As on O's site in wurtzite ZnO (P63mc) (charge +1, spin 1, about C1 symmetry, nucleus: O with 4 Zn at 1.94 to 2.00 Å, 3.2 Å from the atom with the most spin) was studied in HSE, where its principal ¹⁷O hyperfine value (smallest in size) equals -7.53 MHz, its principal ¹⁷O hyperfine value (middle in size) equals -7.77 MHz, its principal ¹⁷O hyperfine value (largest in size) equals -25.4 MHz and its core-polarization part of the isotropic ¹⁷O hyperfine coupling equals 5.01 MHz.
Within HSE, C_O in alpha-quartz SiO₂ (charge -1, spin 1/2, about C1 symmetry, nucleus: O with 2 Si at 1.60 to 1.65 Å, 2.81 Å from the atom with the most spin) is found to have a principal ¹⁷O hyperfine value (smallest in size) of -3.38 MHz, a principal ¹⁷O hyperfine value (middle in size) of -3.58 MHz, a principal ¹⁷O hyperfine value (largest in size) of -17.9 MHz and a core-polarization part of the isotropic ¹⁷O hyperfine coupling of 3.66 MHz.
Ti_Hf in monoclinic HfO₂ (P2₁/c, No. 14) (charge -1, spin 1/2, about C1 symmetry, nucleus: O with 2 Hf at 2.00 to 2.09 Å and 1 Ti at 2.05 Å, 2.05 Å from the atom with the most spin) was studied in HSE, where its principal ¹⁷O hyperfine value (smallest in size) equals 0.03 MHz, its principal ¹⁷O hyperfine value (middle in size) equals 6.18 MHz, its principal ¹⁷O hyperfine value (largest in size) equals 6.90 MHz and its core-polarization part of the isotropic ¹⁷O hyperfine coupling equals 0.32 MHz.
Within HSE, the (N_O–V_O) defect complex in α-Al₂O₃ (R3̄c, No. 167) (charge +2, spin 1/2, about C1 symmetry, nucleus: O with 4 Al at 1.86 to 2.03 Å, 2.5 Å from the atom with the most spin) is found to have a principal ¹⁷O hyperfine value (smallest in size) of -4.77 MHz, a principal ¹⁷O hyperfine value (middle in size) of -5.22 MHz, a principal ¹⁷O hyperfine value (largest in size) of -20.7 MHz and a core-polarization part of the isotropic ¹⁷O hyperfine coupling of 3.65 MHz.
La on Zr's site in HfZrO4 (Pc) (polar orthorhombic phase, Hf and Zr in alternate (001) planes, charge +1, spin 1, about C1 symmetry, nucleus: O with 1 Zr at 2.02 Å, 1 Hf at 2.13 Å, 1 O at 2.31 Å and 1 La at 2.51 Å, 2.31 Å from the atom with the most spin) was studied in HSE (remark: a lower, rearranged state exists; the defect's images may have set the spin's place), where its principal ¹⁷O hyperfine value (smallest in size) equals 6.08 MHz, its principal ¹⁷O hyperfine value (middle in size) equals 6.73 MHz, its principal ¹⁷O hyperfine value (largest in size) equals -79.2 MHz and its core-polarization part of the isotropic ¹⁷O hyperfine coupling equals 24.6 MHz.
Oᵢ in β-Ga₂O₃ (C2/m, No. 12) (charge +1, spin 1/2, about C1 symmetry, nucleus: O with 1 O at 1.31 Å and 2 Ga at 2.05 to 2.06 Å, part of the defect, 1.31 Å from the atom with the most spin) was studied in HSE, where its principal ¹⁷O hyperfine value (smallest in size) equals 31.0 MHz, its principal ¹⁷O hyperfine value (middle in size) equals 35.1 MHz, its principal ¹⁷O hyperfine value (largest in size) equals -195 MHz and its core-polarization part of the isotropic ¹⁷O hyperfine coupling equals 62.3 MHz.
Within HSE, a vacancy of Zr in monoclinic ZrO2 (P21/c) (charge -1, spin 1/2, about C1 symmetry, nucleus: O with 3 Zr at 2.06 to 2.11 Å, 2.89 Å from the atom with the most spin) (remark: the state is in doubt) is found to have a principal ¹⁷O hyperfine value (smallest in size) of -1.02 MHz, a principal ¹⁷O hyperfine value (middle in size) of -1.05 MHz, a principal ¹⁷O hyperfine value (largest in size) of -8.13 MHz and a core-polarization part of the isotropic ¹⁷O hyperfine coupling of 1.74 MHz.
V_In in InGaZnO₄ (P2/m, No. 10) (Ga and Zn ordered in rows, charge 0, spin 1/2, on the In site with 6 O at a mean 2.19 Å, about C1 symmetry, nucleus: O with 1 Ga at 1.87 Å and 2 Zn at 1.95 to 1.97 Å, 3.55 Å from the atom with the most spin) was studied in HSE (remark: the state is in doubt), where its principal ¹⁷O hyperfine value (smallest in size) equals -1.06 MHz, its principal ¹⁷O hyperfine value (middle in size) equals -1.14 MHz, its principal ¹⁷O hyperfine value (largest in size) equals -8.09 MHz and its core-polarization part of the isotropic ¹⁷O hyperfine coupling equals 1.77 MHz.
Within HSE, Ga_Sn in cassiterite (SnO₂) (charge +1, spin 1, about C2v symmetry, nucleus: O with 1 Ga at 1.98 Å and 2 Sn at 2.09 Å, 2.8 Å from the atom with the most spin, mean of 2 alike) is found to have a principal ¹⁷O hyperfine value (smallest in size) of 1.35 MHz, a principal ¹⁷O hyperfine value (middle in size) of -2.14 MHz, a principal ¹⁷O hyperfine value (largest in size) of -9.11 MHz and a core-polarization part of the isotropic ¹⁷O hyperfine coupling of 3.58 MHz.